{"formula": "*RhCl3 → *RhCl2 + *Cl on CO*-precovered Rh(111), 9.9 CO* nm⁻²", "case": "1.01 nm² cell", "xc": "RPBE//rev-vdW-DF2", "remark": "the reactant is unbound in this method, so this means little; the top lies below the separated reactants or products", "activation barrier relative to the adsorbed reactant [eV]": -0.22}
{"formula": "amorphous ternary oxide containing gallium and zinc in a mole ratio of 2 to 1", "case": "Zn atom (bonded to 4 O; 3.96 Å from the defect) at an O vacancy holding one H (charge -1; as H on metal; the missing O was bonded to 2 Ga and 1 Zn; nearest metals Ga at 1.4 Å, Zn at 1.8 Å, Ga at 2.2 Å, Ga at 3.1 Å and Ga at 3.2 Å)", "xc": "LAK on r2SCAN geometries", "remark": "such values missed their lab check; a learned potential made the glass; metals trap two of the electrons", "⁶⁷Zn quadrupole coupling C_Q (eQV_zz/h) [MHz]": 14.6}
{"formula": "zinc-blende AlP", "case": "Pt on the Al site", "xc": "DD-RSH-CAM", "nearest-neighbor Pt-P distance (charge state +2) [Å]": 2.32, "Pt displacement from the ideal lattice site, charge state +2 [Å]": 0.04, "nearest-neighbor Pt-P distance (charge state +1) [Å]": 2.31, "Pt displacement from the ideal lattice site, charge state +1 [Å]": 0.22, "nearest-neighbor Pt-P distance (charge state 0) [Å]": 2.33, "Pt displacement from the ideal lattice site, charge state 0 [Å]": 0.16}
{"formula": "α-AlF3(01-12), five-coordinated site", "case": "ligand transfer F* + Ga(NMe2)3 → NMe2* + GaF(NMe2)2, which hands NMe2 to a top Al atom (originally bonded to 5 F), 1.92 nm² cell", "xc": "rev-vdW-DF2//r2SCAN+rVV10", "remark": "not checked against measurements", "reactant adsorption energy before reaction (negative means binding) [eV]": -2.87, "ΔE from separated reactants to adsorbed products, prior to desorption [eV]": -1.94, "ΔE_rxn (separated reactants → separated products, lowest-energy surface configuration found) [eV]": 0.47}
{"formula": "a-HfO2/a-In2O3 stack", "case": "Hf atom (bonded to 6 O at 1.94 to 2.45 Å and 1 S at 2.74 Å; bonded to the added S; 3.4 Å into the amorphous HfO2 from the interface) at an O vacancy with added S (charge +2; 2.6 Å into the amorphous HfO2 from the interface) in a stack", "xc": "HSE06 ΔSCF", "remark": "atoms' shifts narrowly missed their lab check; one small model of the interface; includes a wider rearrangement of the stack; the frozen core made Hf's shifts 21% too large in test molecules", "Hf 4f chemical shift from the average binding energy in the bulk-like region of the amorphous HfO2 in the absence of the defect [eV]": -0.33}
{"formula": "diamond-cubic Ge", "sg": "#227", "case": "substitutional Hg atom, at the measured lattice, charge -1, spin 1/2, about Cs symmetry, nucleus: Ge with 3 Ge at 2.42 to 2.44 Å and 1 Hg at 2.59 Å, with the most spin", "xc": "HSE06 hybrid DFT", "remark": "probably depends on the cell's size; sensitive to the k-mesh; the isotropic part lacks core polarization", "⁷³Ge A-tensor principal component with the smallest absolute value [MHz]": -26.7, "intermediate-magnitude principal value of the ⁷³Ge hyperfine tensor [MHz]": -27.0, "⁷³Ge A-tensor eigenvalue of largest magnitude [MHz]": -63.7}
{"formula": "bare Pd(111)", "case": "ordered monolayer of the amine C10H6F17N (R-NH2 → RNH2*, R = 1H,1H,2H,2H-perfluorodecyl), 3.81 molecules per nm², 1 per cell", "xc": "rev-vdW-DF2", "remark": "not checked against measurements; r2SCAN+rVV10's magnetism here may be an artefact", "average reaction energy per adsorbate (uncoated surface and gas as reference, negative = favourable) [eV]": -1.59, "area-normalised energy of reaction between the uncoated substrate and the vapour (negative when exothermic) [eV/nm²]": -6.1, "work function of the bare surface [eV]": 5.59}
{"formula": "single interstitial Mo atom in a-MgAl2O4", "case": "charge +3, Fermi level at mid-gap, mean over cells' lowest sites", "xc": "DD-PBE0 on r2SCAN geometries", "remark": "not checked against measurements; a learned potential made the glass", "dissolution energy with respect to a free Mo atom [eV]": -3.78}